Calculated properties

r²SCAN+rVV10 predicts that an α-In2Se3-type monolayer of Ga2S2Se (S-Ga-Se-Ga-S from the bottom) (relaxed from a polar start, fourfold metal below and sixfold above) (remark: not checked against measurements) has a Ga-Se distance for Ga with 4 neighbors of 2.32 Å, a Ga-S distance for Ga with 4 neighbors of 2.34 Å, a Ga-S distance for Ga with 6 neighbors of 2.38 Å and a Ga-Se distance for Ga with 6 neighbors of 2.67 Å.